Computed values

| compound | symmetry | method | QSGW direct band gap [eV] |
|---|---|---|---|
| Mg₄HgAl₂Te₈ | I4̄m2, #119 | QSGW | 2.50 |